First-principles data

zinc-blende SiC, Ba incorporated on the C sublattice, q = +4, no scattering by free electrons or holes by HSE06 (partly with r2SCAN force constants) + T-matrix and Boltzmann transport (remark: the same calculation in r2SCAN missed its lab check on dopants that give free carriers; the defect's scattering is probably a little low; rough, as it's largely extrapolated to long waves; from a small supercell, whose images affect the defect strongly) → κ$_{lat}$(300 K) at a defect concentration of 1×10²¹ cm⁻³ 37.0 W/(m·K)